Compound & Case & Theory & Remark & Energy to transfer that N atom into the electrode [eV] \\
\hline
wurtzite AlN(0001) thin film sandwiched between IrAl(110) electrodes under short-circuit conditions & 8 cation planes thick, CsCl-type IrAl strained to fit the film, abrupt single-domain model, polarized from bottom to top, with one N moved from the film's outermost layer into the electrode at the bottom interface, one per 83 Å², neutral cell & PBEsol on r2SCAN+rVV10 geometries & not checked against measurements; the electrode is strained by up to 5.8%; an electrode reconstructed & 3.27 \\
short-circuited metal-insulator-metal stack (metal: Mo(110), insulator: wurtzite AlN(0001)) & 8 cation planes thick, bcc Mo strained to fit the film, abrupt single-domain model, polarized from bottom to top, with one N moved from the film's outermost layer into the electrode at the top interface, one per 42 Å², neutral cell & RPBE on r2SCAN+rVV10 geometries & not checked against measurements & 2.60 \\